First-principles data

clean TiN(100) surface, bis(cyclopentadienyl)dihydridomolybdenum adsorbed on a full inhibitor layer of aniline (bound by aniline → C6H6N* + ½ H2; 4.5 per nm²), 1.78 nm² cell, gas at 10 Pa
functional: transition-state theory on r2SCAN+rVV10
remark: not checked against measurements; its electronic state is in doubt; with estimated vibrations
base-10 logarithm of the equilibrium fractional coverage of the intact adsorbate at 250 °C, without reactions: -8.7

methylated amorphous SiO2 with 2.8 Si-CH3/nm² and 1.4 OH/nm² (model of SiOCH), tetrakis(dimethylamido)titanium adsorbed, 1.45 nm² cell, gas at 10 Pa
functional: transition-state theory on HSE06-D3(BJ)//r2SCAN+rVV10
remark: not checked against measurements; one patch of a glass that a learned potential made; the slab may have a lower form
base-10 logarithm of the equilibrium fractional coverage of the intact adsorbate at 250 °C, without reactions: -6.4

NH2/NH-terminated amorphous Si3N4 (4.3 NH2/nm², 4.3 NH/nm²), HfCl4 adsorbed on a full inhibitor layer of benzoic acid (bound by PhCOOH + NH2* → C7H5O2* + NH3; 4.3 per nm²), less one molecule per cell,, 1.16 nm² cell, gas at 10 Pa
functional: transition-state theory on r2SCAN+rVV10
remark: not checked against measurements; one patch of a glass that a learned potential made; the slab has a lower form; with estimated vibrations
base-10 logarithm of the equilibrium fractional coverage of the intact adsorbate at 250 °C, without reactions: -7.6

bare W(110), Mo(CO)6 adsorbed on a full inhibitor layer of butylamine (bound by BuNH2 → C4H10N* + ½ H2; 6.1 per nm²), 1.48 nm² cell, gas at 10 Pa
functional: transition-state theory on rev-vdW-DF2//r2SCAN+rVV10
remark: not checked against measurements; with estimated vibrations
base-10 logarithm of the equilibrium fractional coverage of the intact adsorbate at 250 °C, without reactions: -10.7